fcc Rh Σ3(111)[1-10] symmetric tilt GB (coherent twin) with F solute, solute in place of Rh, solute density per area 5.33 nm⁻²
functional: r2SCAN + Landauer transport
remark: this method missed its lab check on pure metals' clean boundaries; may not be converged
solute contribution to the specific grain boundary resistance: 0.413 fΩ m²
specific resistance: 0.487 fΩ m²
mean electron reflection probability: 51.9 %
specific Landauer conductance (per unit area): 1.065 ×10¹⁵ S/m²

the gas-phase dissociative ionization e⁻ + IrOBr4 → IrBr4 + O⁺ + 2 e⁻
functional: B2GP-PLYP-D3(BJ)//ωB97X-D3(BJ)
remark: not checked against measurements; a ground state's spin is unsure
thermodynamic energy threshold E_thr at 0 K: 16.90 eV

a-HfO2 slab with 6.7 surface OH per nm², reaction O-H* + HfCp2Cl2 → O-Hf(C5H5)Cl2* + CpH (HfCp2Cl2 = dichlorobis(cyclopentadienyl)hafnium) at a full inhibitor layer of (dimethylamino)trimethylsilane (bound by SiMe3(NMe2) + H* → SiC3H9* + C2H7N; 2.5 per nm²), less one molecule per cell,, 10 Pa gas pressure, 1.19 nm² cell
functional: transition-state theory on rev-vdW-DF2//r2SCAN+rVV10
remark: not checked against measurements; from a constrained structure, not a true saddle; one patch of a glass that a learned potential made; with estimated vibrations
log10 of the first-order rate constant for reaction of the adsorbed species, in s⁻¹, at 250 °C: -12.1

freestanding anatase (I41/amd) TiO2 (001) slab with 6 cation layers, 2×2 cell, with 1 × (O replaced by 2 F) on each face per 57 Å² cell
functional: one-shot HSE06 on r2SCAN+rVV10 orbitals and geometries
remark: not checked against measurements; the k-mesh can miss a band edge
ionisation potential averaged over the two faces: 8.41 eV